{"compound": "H interstitial near the SiO2–Si(111) interface", "system": "9.0 Å into the Si from interface 2, bonded to 2 Si at charge +1, bonded to 1 Si at charge -1", "method": "HSE", "remark": "one site in one model", "length of the shortest bond formed by the H atom, with Si, charge state -1 [Å]": 1.717}